Computed values

According to r2SCANh, a neutral Sb-site vacancy (site 1 of 2) in Sb₂SnSe₅ (space group P1, triclinic) (cell size N_atoms = 32) has a theoretical gap between filled and empty levels of 1.151 eV, a net spin moment of the cell of 1 μB and a largest spin moment on one atom of 0.322 μB.
According to BEEF-vdW, P replacing N (site 3 of 4) in GaSc₆N₇ (space group I4/mmm, tetragonal) (14.3% P-doped) has a theoretical gap between filled and empty levels of 0.000 eV.